{"compound": "Cr3C2", "space_group": "Cmcm", "method": "r2SCAN", "N(E) within ~0.2 eV of EF [states/eV per atom]": 0.690}